Within rev-vdW-DF2, CH3O* on Rh(111) with C5H5 preadsorbed at 1.9 nm⁻² (surface cell area 1.57 nm²) (remark: this method missed its lab check on clean surfaces; the clean surface's cell may differ in width) is found to have a ΔE_ads relative to the clean surface (positive = weaker adsorption) of 0.16 eV.
SiH3N(CH3)2 adsorbed on Si-terminated MnP-type RhSi(011) (axes b < a < c) precovered with 10.1 F per nm² (1.58 nm² cell) was studied in rev-vdW-DF2 (remark: this method missed its lab check on clean surfaces; the surface itself rearranges; the layer rearranges into a lower form than its reference; it may split as it lands; an adsorbed state may be short-lived; the layer has a lower arrangement that the search missed; may include a further rebuilding of the surface; it binds differently on the clean surface), where its ΔE_ads relative to the clean surface (positive = weaker adsorption) equals 0.80 eV.
Within r2SCAN+rVV10//rev-vdW-DF2, SiH3SiH2 on Si-terminated CoSi2(111) with 1.8 preadsorbed PF3 per nm² (surface cell area 1.12 nm²) (remark: the same calculation in rev-vdW-DF2 missed its lab check on clean surfaces; an adsorbed state may be short-lived; a bond is so stretched that an adsorbate may be little more than its pieces) is found to have a ΔE_ads relative to the clean surface (positive = weaker adsorption) of 0.64 eV.
Within r2SCAN+rVV10//rev-vdW-DF2, Mo(PhEt)2 adsorbed on Mo(321) precovered with 9.0 NH per nm² (1.67 nm² cell, PhEt: ethylbenzene) (remark: the same calculation in rev-vdW-DF2 missed its lab check on clean surfaces; an adsorbate's ring lies on the surface, and has nearly left its metal; the search may have missed a lower arrangement of the layer; it binds differently on the clean surface) is found to have a ΔE_ads relative to the clean surface (positive = weaker adsorption) of 5.52 eV.
Within rev-vdW-DF2, HI adsorbed on Si-terminated Mo3Si(110) precovered with 6.7 I per nm² (surface cell area 1.35 nm²) (remark: this method missed its lab check on clean surfaces; an adsorbed state may be short-lived; it binds differently on the clean surface) is found to have a ΔE_ads relative to the clean surface (positive = weaker adsorption) of 0.26 eV.
AlH(CH3)2 adsorbed on Al-terminated RuAl(100) precovered with 1.9 chd per nm² (1.61 nm² cell, chd: 1,3-cyclohexadiene) was studied in rev-vdW-DF2 (remark: this method missed its lab check on clean surfaces; the clean surface's cell may differ in width), where its ΔE_ads relative to the clean surface (positive = weaker adsorption) equals -0.07 eV.
Within RPBE//rev-vdW-DF2, CH3CH2OH(ads) on Ir(111) with an initial EtCp coverage of 1.9 per nm² (surface cell area 1.61 nm²) (remark: the same calculation in rev-vdW-DF2 missed its lab check on clean surfaces; the clean surface's cell may differ in width; it binds differently on the clean surface) is found to have a ΔE_ads relative to the clean surface (positive = weaker adsorption) of -0.15 eV.
SiH3 adsorbed on Si-terminated IrSi(011) (axes b < a < c) precovered with 8.9 CH3 per nm² (1.57 nm² cell) was studied in r2SCAN+rVV10//rev-vdW-DF2 (remark: the same calculation in rev-vdW-DF2 missed its lab check on clean surfaces; an adsorbed state may be short-lived; the layer has a lower arrangement that the search missed), where its ΔE_ads relative to the clean surface (positive = weaker adsorption) equals 0.65 eV.
Within optB88-vdW//rev-vdW-DF2, N adatom on Ru(0001) with a preadsorbed methylcyclopentadienyl coverage of 1.9 nm⁻² (surface cell area 1.59 nm²) (remark: the same calculation in rev-vdW-DF2 missed its lab check on clean surfaces; the clean surface's cell may differ in width) is found to have a ΔE_ads relative to the clean surface (positive = weaker adsorption) of -0.02 eV.
the C2 adsorbate on the CoAl(110) slab with mixed Al–Co termination and a pre-existing Al adlayer of 14.3 atoms/nm² (surface cell area 0.91 nm²) was studied in RPBE//rev-vdW-DF2 (remark: the same calculation in rev-vdW-DF2 missed its lab check on clean surfaces; an adsorbed state may be short-lived; the program warned about an electronic state), where its ΔE_ads relative to the clean surface (positive = weaker adsorption) equals 0.25 eV.
Within optB88-vdW//rev-vdW-DF2, SiH2Cl2 adsorbed on Co/Si-terminated CoSi(100) precovered with 3.2 Me-amd per nm² (1.56 nm² cell, Me-amd: N,N'-dimethylacetamidinate) (remark: the same calculation in rev-vdW-DF2 missed its lab check on clean surfaces; it may split as it lands; an adsorbed state may be short-lived; the layer has a lower arrangement that the search missed; the clean surface's cell may differ in width; it binds differently on the clean surface) is found to have a ΔE_ads relative to the clean surface (positive = weaker adsorption) of 1.01 eV.
Al(CH3)3 adsorbed on Al-terminated γ-TiAl(110) precovered with 6.6 I per nm² (1.37 nm² cell) was studied in rev-vdW-DF2 (remark: this method missed its lab check on clean surfaces; the surface itself rearranges; an adsorbed state may be short-lived; may include a further rebuilding of the surface; it binds differently on the clean surface), where its ΔE_ads relative to the clean surface (positive = weaker adsorption) equals 0.45 eV.
Al(CH3)3 adsorbed on Al-terminated Al3Ti(110) precovered with 8.6 CH3 per nm² (1.4 nm² cell) was studied in optB88-vdW//rev-vdW-DF2 (remark: the same calculation in rev-vdW-DF2 missed its lab check on clean surfaces; the surface itself rearranges; the layer rearranges into a lower form than its reference; an adsorbed state may be short-lived; it may split as it lands; the layer has a lower arrangement that the search missed; the layer is metastable; it binds differently on the clean surface), where its ΔE_ads relative to the clean surface (positive = weaker adsorption) equals 0.28 eV.
Within RPBE//rev-vdW-DF2, Si2H6 adsorbed on CsCl-type RuSi(110), Ru/Si termination, F precoverage 12.3 nm⁻² (surface cell area 0.97 nm²) (remark: the same calculation in rev-vdW-DF2 missed its lab check on clean surfaces; the surface itself rearranges; the layer rearranges into a lower form than its reference; an adsorbed state may be short-lived; it may split as it lands; an adsorbate has partly split; the layer has a lower arrangement that the search missed; may include a further rebuilding of the surface; it binds differently on the clean surface) is found to have a ΔE_ads relative to the clean surface (positive = weaker adsorption) of 1.97 eV.
Within r2SCAN+rVV10//rev-vdW-DF2, SiHCl2 on C6H6-covered C54 TiSi2(111) (Si-terminated, initially 1.7 C6H6/nm²) (surface cell area 1.82 nm²) (remark: the same calculation in rev-vdW-DF2 missed its lab check on clean surfaces; the clean surface's cell may differ in width) is found to have a ΔE_ads relative to the clean surface (positive = weaker adsorption) of -0.22 eV.
Al(CH3)2Cl adsorbed on (111)-oriented, Al/Sc-terminated Al3Sc after prior adsorption of 8.6 CH3 per nm² (surface cell area 1.16 nm²) was studied in rev-vdW-DF2 (remark: this method missed its lab check on clean surfaces; an adsorbed state may be short-lived; it binds differently on the clean surface), where its ΔE_ads relative to the clean surface (positive = weaker adsorption) equals 0.79 eV.